crystal, symmetry, case, method, result
Au₈Li, I4/mmm, at the lattice parameters of Pt₈Li, DFT (PBEsol), elastic stiffness constant C33 332.4 GPa; elastic stiffness constant C44 78.03 GPa; Poisson's ratio (Voigt–Reuss–Hill average) 0.415; longitudinal wave speed cL in a polycrystal 4.295 km/s; transverse wave speed cT in a polycrystalline solid 1.639 km/s; elastic-constant Debye temperature TD 226.5 K
Al₄As₄BSb, I4̄m2, -, DFT (PBEsol), elastic stiffness constant C33 125.1 GPa; elastic stiffness constant C44 48.06 GPa; Poisson's ratio (Voigt–Reuss–Hill average) 0.271; Vickers hardness predicted by an empirical model 6.074 GPa; longitudinal wave speed cL in a polycrystal 5.614 km/s; transverse wave speed cT in a polycrystalline solid 3.148 km/s
BiCsNa₂Se₄, I4̄2m, -, vdW-DF-cx, elastic stiffness constant C33 22.24 GPa; elastic stiffness constant C44 2.66 GPa; Poisson's ratio (Voigt–Reuss–Hill average) 0.362; longitudinal wave speed cL in a polycrystal 2.540 km/s; transverse wave speed cT in a polycrystalline solid 1.182 km/s; elastic-constant Debye temperature TD 122.6 K
CaPdP, P63/mmc, on the lattice of SrPdP, DFT (PBEsol), elastic stiffness constant C33 77.44 GPa; elastic stiffness constant C44 19.14 GPa; Poisson's ratio (Voigt–Reuss–Hill average) 0.298; longitudinal wave speed cL in a polycrystal 4.621 km/s; transverse wave speed cT in a polycrystalline solid 2.480 km/s; elastic-constant Debye temperature TD 296.7 K